Simulation summary

electron-impact dissociative attachment of AsH(CF3) gas forming As(CF3) and H⁻ by ωB97M-V//ωB97X-D3(BJ) (remark: not checked against measurements) => thermochemical threshold energy at 0 K 2.18 eV
gas-phase dipolar dissociation e⁻ + Ru(CO)4(PH3) → Ru(CO)4⁻ + PH3⁺ + e⁻ by r²SCAN-D4//ωB97X-D3(BJ) (remark: not checked against measurements) => thermochemical threshold energy at 0 K 8.80 eV
gas-phase ion-pair formation e⁻ + Cu(nacnac)(CO) → Cu(CO)⁻ (as loosely held pieces) + nacnac⁺ (rearranged) + e⁻, nacnac: N,N'-dimethyl-2,4-pentanediiminato by ωB97M-V//ωB97X-D3(BJ) (remark: not checked against measurements; a ground state's spin is unsure) => thermochemical threshold energy at 0 K 7.97 eV
gas-phase dissociative electron attachment e⁻ + AlMe2(nBu) → AlMe(nBu)⁻ + CH3 by CCSD(T)//ωB97X-D3(BJ) (remark: not checked against measurements) => thermochemical threshold energy at 0 K 2.49 eV